Computed values

bare AlN(10-10), surface Al atom (bonded to 3 N, and to N of the adsorbate; 0.1 Å above the adsorbate-free surface's top heavy atom; one of 2 alike) beside intact adsorbed Hf(NEtMe)4, coverage 0.59 per nm² | r2SCAN ΔSCF on r2SCAN+rVV10 geometries (remark: its lab check passed, but had no case like this; partly dissociated, with a bond stretched by over 18%; its calibration, in a metal, may not carry over; at best metastable, as a reacted form is lower) | Al 2p3/2 binding energy (referenced to the vacuum level of the adsorbate-free surface, calibrated to one measured line) 77.36 eV
hydroxylated monoclinic HfO₂(-111) with 2.3 terminal and 2.3 bridging OH/nm², reaction O-H* + VO(OiPr)3 → O-VO(OiPr)2* + iPrOH (first ligand exchange), 1.31 nm² cell | RPBE//r2SCAN+rVV10 (remark: r2SCAN+rVV10 missed its lab check on barriers) | barrier height referenced to the adsorbed state 0.35 eV | ΔE‡ measured from the infinitely separated reactants 1.01 eV